Simulation summary

Compound  Symmetry  System  Theory  Remark  Binding energy to the dislocation (positive if they attract, Fermi level at mid-gap, charge 0 at the core and -1 in the bulk) [eV]  Binding energy to the dislocation (positive if they attract, charge 0) [eV]  Binding energy to the dislocation (positive if they attract, charge -1) [eV]  Binding energy to the dislocation (positive if they attract, charge -2) [eV]
silicon (Si)  Fd-3m, #227  Mg_Si at the 30° Shockley partial, Burgers vector 1/6⟨112⟩, line along ⟨110⟩, glide plane (111), core structure: glide set, with its core atoms paired along the line, one defect per 15.4 Å of line  DFT-r2SCAN  this method missed its lab check  0.99  1.11  0.94  0.75